## PbSn₂ZnS₄ (P2/m)
PBEsol results
DOS within ~0.2 eV of EF: 0.096 states/eV per atom